Computed values

[PBEsol] Pb5S4Se in Immm (remark: doubtful: it includes the strain energy of another functional's geometry): formation enthalpy = -0.53 eV atom⁻¹
[PBE] CaMgS2 in R-3m: formation enthalpy = -1.77 eV atom⁻¹
[MACE-MPA-0 (machine-learned potential)] monoclinic C1 Ge6 Sn1 in Pm, #6: formation enthalpy = 0.32 eV atom⁻¹
[PW91] WSe3 in P4/ncc (remark: doubtful: it includes the strain energy of another functional's geometry): formation enthalpy = -0.13 eV atom⁻¹
[LDA] trigonal Mo4 S2 Se1 Te5 in P3m1, #156: formation enthalpy = -0.46 eV atom⁻¹
[r2SCAN] HfSi in Cmmm: formation enthalpy = -0.45 eV atom⁻¹ [expt.: HfSi (Pnma): formation enthalpy = -142.26 kJ/mol]
[SCAN] tetragonal Ag4 Ba1 N2 in I41/amd, #141 (remark: doubtful: it includes the strain energy of another functional's geometry): formation enthalpy = 0.29 eV atom⁻¹
[PBE+U] orthorhombic RbFeO2 (rubidium ferrite) in Pna21, #33: formation enthalpy = -1.78 eV atom⁻¹